Computed values

Task: estimate the TASK on r2SCAN geometries result for Nb-substituted InGaZnO4 (R3m, 25% of the In sublattice, 3.1×10²¹ cm⁻³) (crystal with Ga and Zn in separate layers, periodic array of neutral dopants, at the undoped r2SCAN lattice, site symmetry 3m, no spin-orbit coupling) (remark: not checked against measurements; another form is close in energy, and other methods may prefer it; dopant states pin the Fermi level, so the carrier count is an estimate).
Answer: mean energy of the minority-spin Nb d level in the conduction band (above the valence band edge) 6.06 eV, bottom of the minority-spin Nb d level in the conduction band (above the valence band edge) 5.37 eV, top of the minority-spin Nb d level in the conduction band (above the valence band edge) 7.36 eV, minority-spin Nb d-level occupancy in the CB 0.0 % and share on Nb of the minority-spin Nb d level in the conduction band 56 %

Task: estimate the LAK on r2SCAN geometries result for niobium-doped SnO2 (space group P42/mnm) with 4.17% of the tin substituted (1.1×10²¹ dopant atoms/cm³) (periodic dopants in charge state q = 0, undoped lattice parameters from r2SCAN, w/o SOC) (remark: not checked against measurements; dopant states pin the Fermi level, so the carrier count is an estimate).
Answer: mean energy of the minority-spin Nb d level in the conduction band (above the valence band edge) 4.69 eV, bottom of the minority-spin Nb d level in the conduction band (above the valence band edge) 4.33 eV, top of the minority-spin Nb d level in the conduction band (above the valence band edge) 5.01 eV, minority-spin Nb d-level occupancy in the CB 0.0 % and share on Nb of the minority-spin Nb d level in the conduction band 63 %

Task: estimate the LAK on r2SCAN geometries result for InGaZnO4 (R3m) with Nb on 6.25% of the Zn sites (7.7×10²⁰ cm⁻³) (crystal with Ga and Zn in separate layers, periodic array of neutral dopants, at the undoped r2SCAN lattice, no spin-orbit coupling) (remark: not checked against measurements; dopant states pin the Fermi level, so the carrier count is an estimate).
Answer: mean energy of the minority-spin Nb d level in the conduction band (above the valence band edge) 5.55 eV, bottom of the minority-spin Nb d level in the conduction band (above the valence band edge) 5.29 eV, top of the minority-spin Nb d level in the conduction band (above the valence band edge) 5.91 eV, minority-spin Nb d-level occupancy in the CB 0.0 % and share on Nb of the minority-spin Nb d level in the conduction band 49 %